DFT results

HSE06-D3(BJ)//r²SCAN+rVV10 run on hydroxylated α-quartz SiO2(0001) with 9.7 geminal silanols per nm², etch step (*O)SiF3 + H2O(g) → *OH + SiF3(OH)(g) (H2O breaking the last Si-O back bond; once the site has reacted with 1 HF), 1.44 nm² surface cell (remark: r2SCAN+rVV10 missed its lab check on barriers) finished: energy barrier from the adsorbed state = 1.29 eV, relative energy of the transition state, with the separated reactants as zero = 0.88 eV, reverse barrier from the adsorbed products = 1.26 eV, max_(i<j) (Ej − Ei) along the reaction path, including desorption = 1.29 eV
HSE06-D3(BJ)//r²SCAN+rVV10 with a CCSD(T) cluster correction run on otherwise H-passivated Si(001)-2×1 surface, reaction PH3(g) → PH2* + H* (dissociative adsorption) at the two atoms of one dimer (bare Si and bare Si), 2.36 nm² surface cell (remark: r2SCAN+rVV10 missed its lab check on barriers) finished: energy barrier measured from the adsorbed state = 0.77 eV, ΔE‡ measured from the infinitely separated reactants = -0.26 eV, activation energy of the reverse reaction = 2.21 eV
r²SCAN+rVV10 run on otherwise H-terminated Si(001)-(2×1) with rebonded SB steps, reaction SiH2Cl2(g) → SiHCl2* + H* (dissociative adsorption) at two neighbouring rebonded atoms at a step's foot (bare Ge and bare Ge), 4.73 nm² surface cell (remark: this method missed its lab check on barriers; no saddle was found) finished: reaction barrier referenced to the starting point of the path = 0.00 eV